Simulation summary

CaClGaO2 (space group C2/m) by r2SCAN+rVV10 → mean electron mass 0.42 m_e
SrLa2Sc2O7 (space group I4/mmm) by HSE06 with spin-orbit coupling where it matters, over all directions → mean electron mass 0.82 m_e
defect chalcopyrite mercury gallium selenide by DFT-r2SCAN → mean electron mass 0.15 m_e
Al2Cu2STe3 (space group C2) by r2SCAN+rVV10 → mean electron mass 0.27 m_e
Be2N3P (space group Cmc21) by HSE06 with spin-orbit coupling where it matters, over all directions → mean electron mass 0.54 m_e
BaSrCaMoO6 (space group F-43m) by r2SCAN+rVV10 → mean electron mass 0.95 m_e
O12WY6 (space group R-3) by HSE06 with spin-orbit coupling where it matters, over all directions → mean electron mass 15.78 m_e
AgSe2Tb (space group I41md) by DFT-r2SCAN → mean electron mass 0.23 m_e